First-principles data

BiAgSr(110) surface [F-43m], 12.5 Å thick film; DFT (PBEsol); ionization potential: 3.63 eV
AuScBaS3(010) surface [P21/m], 3.9 Å thick film; HSE06 hybrid DFT; ionization potential: 5.89 eV
RhKCs2F6(110) surface [Fm-3m], 12.7 Å thick film; DFT (PBEsol); ionization potential: 4.40 eV
ZnSiSb2(110) surface [I-42d], 8.5 Å thick film; MS1; ionization potential: 4.77 eV
ordered Si0.5Sn0.5(100) surface [Pmna], 4.2-Å-thick slab passivated with hydrogen; DFT-LDA; ionization potential: 5.05 eV
CdSbO2F [P21/m], two-dimensional structure, 2 ML; rVV10; ionization potential: 6.50 eV
InTlF3(110) surface [C2/m], 8.4 Å thick film; DFT-LDA; ionization potential: 6.25 eV
PbI2 [P3m1], two-dimensional structure, 2 ML; r²SCAN+rVV10; ionization potential: 6.55 eV
In2GeTe6(100) surface [C2/c], 12.4 Å thick film; N12-SX; ionization potential: 4.85 eV
1T-CaI2, two-dimensional structure, 2 ML; r²SCAN+D3(BJ)-ATM; ionization potential: 7.01 eV
orthorhombic CuGeO3 [Pmma], sheet, 2 layers; HSE12 (remark: not the ground state); ionization potential: 8.53 eV
MgSn2As2 [R-3m], (11-20) surface, 6.1 Å film; HSE06 hybrid DFT (remark: doubtful: this k-mesh is coarse for a metal); ionization potential: 4.55 eV
LaSeCl [Pnma], (100) surface, 11.3 Å film; DFT-LDA; ionization potential: 5.95 eV
TaScS4 [P2/m], two-dimensional structure, 3 ML; r²SCAN+D3(BJ); ionization potential: 6.37 eV
Cd4S3Te [R3m], (11-20) surface, 8.5 Å film; BLYP+D3; ionization potential: 5.17 eV
wolframite-type NbGaO4(010) surface, 16.7 Å thick film; r²SCAN+D3(BJ)-ATM; ionization potential: 7.74 eV
SnTeS4 [C2/m], sheet, 3 layers; DFT-LDA; ionization potential: 5.94 eV
NbS3-I [P-1], two-dimensional structure, 2 ML; rev-vdW-DF2; ionization potential: 5.05 eV
Ba3SiCl2 [Immm], (100) surface, 9.4 Å film; DFT (PBEsol); ionization potential: 1.36 eV
BiSc2SbO8(010) surface [Cmmm], 10.4 Å thick film; DFT (PBEsol); ionization potential: 7.26 eV
Ta2S3(110) surface [P21/m], 11.4 Å thick film; GAM; ionization potential: 3.48 eV
Sr5O4(001) surface [I4/m], 10.4 Å thick film; r2SCAN meta-GGA; ionization potential: 2.27 eV
RuAg2Br6 [R-3], two-dimensional structure, 2 ML; HSE06+D3(BJ); ionization potential: 6.98 eV
ZrRb2Cl4Br2(010) surface [C2/m], 7.2 Å thick film; DFT-LDA; ionization potential: 7.19 eV
AgRb2Cl7(100) surface [C2/m], 10.0 Å thick film; DFT-LDA; ionization potential: 6.01 eV
ordered In0.5Ga0.5Se [P3m1], two-dimensional structure, 3 ML; PBEsol+D3 (remark: doubtful); ionization potential: 5.34 eV
ordered Hg0.5Zn0.5S, (100)-oriented film, slab thickness of about 10 Å, indexed in the ordered cell, S atoms nearest the surface replaced with Se; HISS+SOC; ionization potential: 6.58 eV
beta-KBH4(100) surface, 4.6 Å thick film; HSE06 hybrid DFT; ionization potential: 7.59 eV
ZnCaO2(001) surface [Pnma], 16.0 Å thick film; TM; ionization potential: 5.92 eV
Mo2TiS5Se [Cm], two-dimensional structure, 1-layer slab; r2SCAN meta-GGA (remark: doubtful); ionization potential: 6.14 eV
Bi3NaO4Br2(110) surface [Amm2], 5.9 Å thick film; HISS; ionization potential: 5.89 eV
scheelite-type TcCsO4(001) surface [I41/a], 3.5 Å thick film; HLE16; ionization potential: 9.22 eV